DFT results

Ca2CuGe4Ru3 in P-4m2, No. 115 | r²SCAN, with independent particles | k (film, λ = 193 nm): 1.78 | film RI at 193 nm: 1.78
OSc3Zr in P4/mmm, No. 123 | r²SCAN, with independent particles | k (film, λ = 193 nm): 1.53 | film RI at 193 nm: 1.13